[HSE06 hybrid DFT] Cu4TiO4 [Immm]: volume = 12.2 Å^3/atom
[r2SCAN meta-GGA] Th2Fe11Co6 [#166]: density = 9.14 g/cc, decomposition energy ΔE_d (compound minus competing phases) = 102 meV per atom, cohesion energy = 4.87 eV/atom, total DOS at the Fermi energy = 0.54 per eV per atom